First-principles data

Task: estimate the r²SCAN result for a (11-20) slab of UFe3B2 (uranium iron boride) [P6/mmm] (outermost layer 2 Fe, subsurface UFeB2).
Answer: work function φ 4.23 eV

Q: What does HSE06 give for a (001) slab of Zn4O3S [I-42m] (outermost layer a half layer of Zn, subsurface OS, from the bulk band edges)?
A: The ionization potential (IP) is 6.28 eV.

Task: estimate the HSE06 result for a calcium–magnesium defect pair (Ca_Hf–Mg_Hf) in m-HfO2 (remark: the host may rearrange around Ca_Hf–Mg_Hf(0)).
Answer: total magnetisation (charge state 0) 0 μB

Task: estimate the r²SCAN+rVV10 with HSE06 band edges result for magnesium incorporated on the aluminum sublattice in chalcopyrite InAlAs2 (in the growth that favours it most).
Answer: energy of defect formation with the Fermi level at the gap centre 0.42 eV

Q: What does r²SCAN give for NpAsS [P2_1/m]?
A: The net spin moment is 1.32 μ_B/atom.

Q: What does r²SCAN+rVV10 give for a (112) slab of GaAlSb2 (gallium aluminum antimonide) [P-4m2] (outermost layer GaAlSb2, subsurface GaAlSb2)?
A: The vertical relaxation of surface antimony (negative towards the centre of the slab) is 0.27 angstrom, the vertical relaxation of surface gallium (negative towards the centre of the slab) is -0.52 angstrom and the vertical relaxation of surface aluminum (negative towards the centre of the slab) is -0.51 angstrom.

Task: estimate the HSE06 result for a nitrogen–silicon defect pair (N_O–Si_Y) in cubic Y2O3 (remark: N_O–Si_Y(+5) has rearranged away from the named sites; N_O–Si_Y(+5) may not be converged; shallow levels aren't counted).
Answer: most positive stable charge state 5 e

Q: What does r²SCAN+rVV10 give for the (101) surface of In4(P2S6)3 [P21/c] (ending in 2 S (out of In2P2S6) over PS3 (out of InP2S6), InPS3 (out of InP2S6), In2P2S4 (out of In2P2S6) and InP2S6, from the bulk band edges)?
A: The electron affinity (EA) is 4.57 eV.